- silylated a-SiO$_2$ (OSiMe3: 2.1 nm⁻², OH: 2.1 nm⁻²), etch step (*O)3Si(OH) + HCl(g) → (*O)3SiCl + H2O(g) (HCl replacing OH), reaction site: Si, initial bonds to O: 1.60, 1.61, 1.62 and 1.65 Å, bond broken: 1.62 Å, cell area: 1.45 nm²: r2SCAN+rVV10 (remark: not checked against measurements; one patch of a glass that a learned potential made; one site of one small amorphous model) initial-state adsorption energy E$_{ad}$ (negative for binding) -0.33 eV, reaction energy from separated reactants to separated products 0.37 eV, final-state energy relative to the separated reactants (products still adsorbed) 0.37 eV, desorption energy E$_{des}$ of the volatile product 0.00 eV